First-principles data

ordered GaP0.875As0.125 (space group #42), substitutional antimony on the phosphorus site (site 3 of 3), 1 in 14
functional: SevenNet-0 (machine-learned potential)
substitution energy: 0.79 eV

K3PdH5 (potassium palladium hydride) (space group #127), substitutional strontium on the potassium site (10-fold site), 1 in 12
functional: DFT-PBEsol
substitution energy: -0.04 eV

Nb-V-Mo compound Nb2VMo (space group #216), substitutional hafnium on the vanadium site, 1 in 8
functional: r2SCAN+SOC
substitution energy: 0.40 eV

tetragonal strontium titanium oxide (space group #140), substitutional fluorine on the oxygen site (6-fold site), 1 in 24
functional: DFT-r2SCAN
substitution energy: -0.58 eV

Ti3C2Si (space group P63/mmc), Pd substituting for Si, 1 in 8
functional: DFT-HSE06
substitution energy: 0.56 eV

Sc2MnGe2 (scandium manganese germanide) (space group #127), substitutional copper on the manganese site, 1 in 6
functional: r2SCAN+rVV10
remark: not the ground state
substitution energy: 0.38 eV

K2Te5 (space group C2/m), As substituting for Te (4-fold site), 1 in 20
functional: DFT-r2SCAN
remark: doubtful
substitution energy: 1.02 eV

HgCu2SiS2Se2 (space group #42), substitutional iron on the silicon site, 1 in 4
functional: DFT-HSE06
remark: doubtful: it includes the strain energy of another functional's geometry
substitution energy: 1.21 eV

nevskite (bismuth monoselenide), substitutional tantalum on the bismuth site (site 1 of 3), 1 in 18
functional: r2SCAN+D3(BJ)
substitution energy: 0.52 eV

AlGaNP (space group #8), substitutional antimony on the phosphorus site (site 2 of 3), 1 in 9
functional: DFT-PBEsol
substitution energy: 2.48 eV

Zr-Ta-Cr compound Zr3TaCr8 (space group #8), substitutional yttrium on the zirconium site (next to 12 Cr, 3 Ta and 1 Zr), 1 in 9
functional: MS-B86bl
remark: doubtful: it includes the strain energy of another functional's geometry
substitution energy: 1.82 eV

SnGe13 (tin germanide) (space group #1), substitutional antimony on the germanium site (site 12 of 13), 1 in 26
functional: DFT-r2SCAN
substitution energy: 0.91 eV

cubic niobium stannide, substitutional copper on the niobium site, 1 in 24
functional: DFT-r2SCAN
substitution energy: 0.66 eV

Y3Ag4InS8 (yttrium silver indium sulfide) (space group #12), substitutional copper on the silver site (site 1 of 3), 1 in 8
functional: SevenNet-0 (machine-learned potential)
substitution energy: 0.14 eV

A15 AuV3, substitutional cobalt on the gold site, 1 in 8
functional: DFT-r2SCAN
substitution energy: -0.24 eV

B2 FeCo (space group #221), substitutional germanium on the cobalt site, 1 in 16
functional: PET-OMat-S (machine-learned potential)
substitution energy: 0.33 eV

wurtzite boron monophosphide, substitutional palladium on the boron site, 1 in 36
functional: DFT-HSE06
remark: doubtful: it includes the strain energy of another functional's geometry
substitution energy: 3.81 eV

Li2BaMg2Si2 (lithium barium magnesium silicide) (space group #166), substitutional cadmium on the lithium site, 1 in 14
functional: DFT-HSE06
substitution energy: 0.53 eV

Sc-Co-Al-Sn compound Sc3CoAl3Sn2 (space group #157), substitutional indium on the aluminum site, 1 in 9
functional: DFT-HSE06
substitution energy: 0.62 eV

SbTe (space group #164), substitutional titanium on the antimony site (site 3 of 3), 1 in 18
functional: DFT-r2SCAN
remark: doubtful: it includes the strain energy of another functional's geometry
substitution energy: 0.80 eV

Sn2Si6C7Ge (space group #8), substitutional arsenic on the carbon site (site 2 of 7), 1 in 14
functional: DFT-PBEsol
remark: doubtful: the cell isn't fully relaxed
substitution energy: 2.71 eV

BeLi2SiTe4 (space group #82), substitutional cobalt on the lithium site (site 1 of 2), 1 in 8
functional: optB86b-vdW
remark: doubtful: it includes the strain energy of another functional's geometry
substitution energy: 2.84 eV

HfSr3Ge2O9 (space group #164), substitutional selenium on the oxygen site (next to 1 Ge and 1 Hf), 1 in 27
functional: r2SCAN+D3(BJ)
substitution energy: 6.08 eV

Ti5Ge3 (space group P-31m), In substituting for Ge, 1 in 18
functional: DFT-HSE06
substitution energy: 2.10 eV

Mg3Nb6O11 (magnesium niobium oxide) (space group #164), substitutional boron on the oxygen site (next to 1 Mg and 3 Nb), 1 in 22
functional: SevenNet-l3i5 (machine-learned potential)
substitution energy: 6.00 eV

corundum-type Ti2O3 (space group R-3c), C substituting for O, 1 in 24
functional: DFT-r2SCAN
substitution energy: 4.88 eV

Al2B4PAs5 (space group #8), substitutional antimony on the arsenic site (site 3 of 5), 1 in 15
functional: DFT-HSE06
remark: doubtful: it includes the strain energy of another functional's geometry
substitution energy: 0.95 eV

Heusler Co2FeGe (space group #225), substitutional rhenium on the iron site, 1 in 8
functional: DFT-PBEsol
substitution energy: 1.59 eV

ordered Sn0.25Si0.75 (space group #156), substitutional germanium on the tin site (site 2 of 2), 1 in 8
functional: AM05
remark: doubtful: it includes the strain energy of another functional's geometry
substitution energy: -0.40 eV

K2PdF6 (space group P-3m1), Ag substituting for Pd, 1 in 6
functional: DFT-r2SCAN
substitution energy: 3.12 eV

Er-Pd-Cu compound ErPdCu4 (space group #216), substitutional nickel on the palladium site, 1 in 4
functional: PET-OMat-S (machine-learned potential)
substitution energy: 1.15 eV

B2 RuV, substitutional molybdenum on the vanadium site, 1 in 16
functional: DFT-PBEsol
substitution energy: 0.90 eV